At the DFT (r2SCAN) level, LiTaIrAl (F-43m) (+1.5% biaxial strain in the (001) plane) shows a crystal density of 11.57 g cm⁻³, a mean nearest-neighbor separation of 2.667 angstrom, a minimum first-shell coordination distance d_min of Al of 2.667 angstrom, a longest Al–X distance (X = first-shell neighbor) of 2.667 angstrom and a strain along the (001) plane normal of -1.464 %.
At the DFT (r2SCAN) level, LiSrSb (P4/nmm) shows a crystal density of 4.286 g cm⁻³, a mean nearest-neighbor separation of 3.043 angstrom, an a-axis lattice constant of 4.762 angstrom, a c-axis lattice parameter of 7.392 angstrom and a mean distance d_avg of the 4 nearest atoms from the Sb site of 2.889 angstrom.
According to DFT (r2SCAN), Sc2MnNbO7 (Cm) has a crystal density of 3.917 g cm⁻³, a mean nearest-neighbor separation of 1.920 angstrom, an a-axis lattice constant of 6.256 angstrom, a b-axis lattice constant of 9.109 angstrom, a c-axis lattice parameter of 5.264 angstrom and a cell angle beta (conventional cell) of 98.68 deg.
According to DFT (r2SCAN), Ti6Zn2C (P4/mmm) has a crystal density of 5.251 g cm⁻³, a mean nearest-neighbor separation of 2.413 angstrom, an a-axis lattice constant of 4.116 angstrom, a c-axis lattice parameter of 8.028 angstrom and a mean distance d_avg of the 12 nearest atoms from the Zn site of 2.887 angstrom.
At the DFT (r2SCAN) level, K5AuI2Br2 (Cm) shows a crystal density of 3.373 g cm⁻³, a mean nearest-neighbor separation of 3.352 angstrom, an a-axis lattice constant of 16.04 angstrom, a b-axis lattice constant of 4.810 angstrom, a c-axis lattice parameter of 11.81 angstrom and a cell angle beta (conventional cell) of 119.5 deg.
At the DFT (r2SCAN) level, WCdAl2 (I4/mmm) shows a crystal density of 8.955 g cm⁻³, a mean nearest-neighbor separation of 2.788 angstrom and a mean interatomic distance between cadmium and its 12 nearest neighbouring atoms of 2.844 angstrom.
According to DFT (PBEsol), ScAlN2 (Cmmm) has a crystal density of 4.189 g cm⁻³, a mean nearest-neighbor separation of 2.054 angstrom, an a-axis lattice constant of 4.353 angstrom, a b-axis lattice constant of 12.61 angstrom, a c-axis lattice parameter of 4.330 angstrom and a mean distance d_avg of the 6 nearest atoms from the Al site of 2.125 angstrom.
Measurements on NH4I (cubic, Fm-3m) find a density of 2.51 g/cm³ (294 K). According to DFT (r2SCAN), NH4I (Imm2) has a crystal density of 2.486 g cm⁻³, a mean nearest-neighbor separation of 1.283 angstrom, an a-axis lattice constant of 5.280 angstrom, a b-axis lattice constant of 7.261 angstrom and a mean distance d_avg of the 4 nearest atoms from the I site of 2.694 angstrom.
According to DFT (r2SCAN), AuIn4 (Ccce) has a crystal density of 8.762 g cm⁻³, a mean nearest-neighbor separation of 2.852 angstrom, an a-axis lattice constant of 6.291 angstrom, a b-axis lattice constant of 12.34 angstrom, a c-axis lattice parameter of 6.409 angstrom and a mean interatomic distance between indium and its 4 nearest neighbouring atoms of 2.984 angstrom.
At the DFT (r2SCAN) level, ZnCN2 (I-4m2) shows a crystal density of 3.369 g cm⁻³, a mean nearest-neighbor separation of 1.417 angstrom, an a-axis lattice constant of 3.351 angstrom, a c-axis lattice parameter of 9.253 angstrom and a mean distance d_avg of the 4 nearest atoms from the Zn site of 1.999 angstrom.
At the r2SCAN+D3(BJ) level, AgAuN4Te2 (P-1) shows a crystal density of 4.879 g cm⁻³, a mean nearest-neighbor separation of 1.846 angstrom, an a-axis lattice constant of 4.034 angstrom, a b-axis lattice constant of 6.307 angstrom, a mean interatomic distance between gold and its 2 nearest neighbouring atoms of 2.568 angstrom and a mean interatomic distance between silver and its 2 nearest neighbouring atoms of 2.689 angstrom.
At the DFT (r2SCAN) level, Y2InGaN4 (Amm2) shows a crystal density of 5.514 g cm⁻³, a mean nearest-neighbor separation of 2.099 angstrom, an a-axis lattice constant of 3.571 angstrom, a b-axis lattice constant of 7.156 angstrom, a c-axis lattice parameter of 9.861 angstrom and a mean interatomic distance between yttrium and its 4 nearest neighbouring atoms of 2.238 angstrom.
At the DFT (r2SCAN) level, Cu5Sn (C2/m) shows a crystal density of 9.188 g cm⁻³, a mean nearest-neighbor separation of 2.595 angstrom, an a-axis lattice constant of 4.587 angstrom, a b-axis lattice constant of 8.003 angstrom, a c-axis lattice parameter of 4.544 angstrom and a cell angle beta (conventional cell) of 109.0 deg.
At the DFT (r2SCAN) level, ZnPb4Se2Te3 (I-4m2) shows a crystal density of 5.935 g cm⁻³, a mean nearest-neighbor separation of 2.898 angstrom, an a-axis lattice constant of 4.681 angstrom, a c-axis lattice parameter of 36.65 angstrom and a mean distance d_avg of the 4 nearest atoms from the Pb site of 3.047 angstrom.
According to DFT (r2SCAN), Sc5Te (P4/mmm) has a crystal density of 4.066 g cm⁻³, a mean nearest-neighbor separation of 3.136 angstrom, an a-axis lattice constant of 3.788 angstrom, a c-axis lattice parameter of 10.03 angstrom and an average Sc-site bond length (first coordination sphere) of 3.332 angstrom.
At the DFT (r2SCAN) level, HfPtCuIn (F-43m) shows a crystal density of 13.54 g cm⁻³, a mean nearest-neighbor separation of 2.802 angstrom, an a-axis lattice constant of 6.470 angstrom and a mean distance d_avg of the 8 nearest atoms from the Pt site of 2.802 angstrom.
At the r2SCAN+D3(BJ) level, BTeF (P3m1) shows a crystal density of 4.438 g cm⁻³, a mean nearest-neighbor separation of 1.676 angstrom, an a-axis lattice constant of 3.608 angstrom and a mean distance d_avg of the 3 nearest atoms from the Te site of 2.319 angstrom.
According to DFT (r2SCAN), Mg4Te3Se (Amm2) has a crystal density of 3.506 g cm⁻³, a mean nearest-neighbor separation of 2.689 angstrom, an a-axis lattice constant of 4.543 angstrom, a b-axis lattice constant of 10.96 angstrom, a c-axis lattice parameter of 10.64 angstrom and a mean distance d_avg of the 4 nearest atoms from the Mg site of 2.744 angstrom.
According to DFT (r2SCAN), GaIn3P3Sb (Cm) has a crystal density of 4.930 g cm⁻³, a mean nearest-neighbor separation of 2.537 angstrom, an a-axis lattice constant of 15.63 angstrom, a b-axis lattice constant of 4.201 angstrom, a c-axis lattice parameter of 7.278 angstrom and a cell angle beta (conventional cell) of 117.6 deg.
According to DFT (r2SCAN), In4N3Sb (R3m) has a crystal density of 6.472 g cm⁻³, a mean nearest-neighbor separation of 2.244 angstrom, an a-axis lattice constant of 3.472 angstrom, a c-axis lattice parameter of 45.92 angstrom and a mean distance d_avg of the 4 nearest atoms from the N site of 2.153 angstrom.
At the DFT (r2SCAN) level, Li2TaNbO6 (Imm2) shows a crystal density of 5.145 g cm⁻³, a mean nearest-neighbor separation of 1.890 angstrom, an a-axis lattice constant of 5.516 angstrom, a b-axis lattice constant of 7.739 angstrom, a c-axis lattice parameter of 5.802 angstrom and a mean distance d_avg of the 12 nearest atoms from the Li site of 2.744 angstrom.
According to DFT (r2SCAN), PbCdS2 (Pmn2_1) (at 1 GPa) has a crystal density of 6.789 g cm⁻³, a mean nearest-neighbor separation of 2.634 angstrom and a mean distance d_avg of the 3 nearest atoms from the Cd site of 2.726 angstrom.
At the r2SCAN+D3(BJ) level, InAl2GaTeSe3 (Cm) shows a crystal density of 4.521 g cm⁻³, a mean nearest-neighbor separation of 2.492 angstrom, an a-axis lattice constant of 17.16 angstrom, a b-axis lattice constant of 3.877 angstrom, a c-axis lattice parameter of 6.721 angstrom and a cell angle beta (conventional cell) of 97.92 deg.
According to DFT (r2SCAN), Mo2CuB2 (Immm) has a crystal density of 8.798 g cm⁻³, a mean nearest-neighbor separation of 2.068 angstrom, an a-axis lattice constant of 3.188 angstrom, a b-axis lattice constant of 4.599 angstrom, a c-axis lattice parameter of 7.133 angstrom and a mean distance d_avg of the 4 nearest atoms from the Cu site of 2.125 angstrom.